Calculated properties

La3Ni2O7 (Cmcm)
functional: r2SCAN
calculated minimum direct band gap: 0.47 eV